Computed values

## Mg2Ag, (001) film, about 10 Å thick, with Cd for the outermost Mg
optB88-vdW results
work function: 4.1 eV

## AgGeTi, (10-10) slab, ca. 12 Å thick, in the ordered crystal's own setting, outermost Ag sites occupied by Zn
GGA-PBEsol results
work function: 4.1 eV